{"formula": "amorphous InGaZnO4 (cooled at 3 K/ps)", "case": "O atom (bonded to 3 In and 1 Ga at 1.87 to 2.43 Å), defect-free, quenched sample 2", "xc": "LAK on r2SCAN geometries", "remark": "such values missed their lab check; a learned potential made the glass", "¹⁷O quadrupole coupling constant (C_Q) [MHz]": -2.43}